DFT results

Q: What does DFT-HSE06 give for ZnAl2SiAs4 in P2221?
A: The magnetic moment per atom is 0.00 Bohr magnetons per atom.

Task: estimate the DFT-r2SCAN result for Mo6MgO12 in R-3, No. 148.
Answer: magnetic moment per atom 0.00 Bohr magnetons per atom

Task: estimate the DFT-r2SCAN result for wurtzite zinc telluride in P6_3mc, No. 186.
Answer: magnetic moment per atom 0.00 Bohr magnetons per atom

Q: What does DFT-r2SCAN give for the (111) surface of rhodium(III) phosphate in C2/m, No. 12 (remark: may be polar)?
A: The E_surf is 1.15 J/m^2.

Task: estimate the DFT-r2SCAN result for HfV7S14 in P-3.
Answer: atomic volume 18.6 Å³/atom

Task: estimate the DFT-r2SCAN result for the (01-12) surface of Bi3K4SbO12 in R3, No. 146 (remark: may be polar).
Answer: E_surf 0.79 J/m^2

Task: estimate the DFT-HSE06 result for Al2GaInO6 in C2/c, No. 15.
Answer: computed band-gap energy 3.56 eV

Q: What does DFT-r2SCAN give for ordered Ge0.5Si0.5O2 in P3_121, No. 152?
A: The bulk modulus B0 is 43 GPa.

Task: estimate the DFT-r2SCAN result for RhAl in Pm-3m (no spin).
Answer: enthalpy of formation -1.12 eV atom⁻¹

Task: estimate the r²SCAN+rVV10 result for the (210) surface of Ca3MgSe4 in Pm-3m.
Answer: E_surf 0.74 J/m^2

Q: What does DFT-r2SCAN give for the (010) surface of LaCaGe3 in Cmcm, No. 63?
A: The E_surf is 0.53 J/m^2.

Q: What does DFT-r2SCAN give for AlHSiO4 in P2/m?
A: The density is 3.93 g/cc, the formation energy ΔEcp relative to the most competing phases is 145 meV/atom and the cohesive energy is 5.71 eV atom⁻¹.
In the lab, AlHSiO4 (phase Egg, P21/c) shows a density of 3.84 g/cm³.

Task: estimate the rev-vdW-DF2 result for Ge2TeBr2 in R-3m, No. 166.
Answer: magnetic moment per atom 0.00 Bohr magnetons per atom

Task: estimate the DFT-r2SCAN result for Ni7Pt2 in C2/m.
Answer: modulus of elasticity in shear 95 GPa and E 249 GPa

Q: What does DFT-r2SCAN give for GaFe6 in R-3m, No. 166?
A: The mean formation energy of a set of vacancies is 1.39 eV.

Task: estimate the r²SCAN+rVV10 result for cubic antiperovskite Ca3SbN.
Answer: density 3.77 g/cc and cohesive energy 4.18 eV atom⁻¹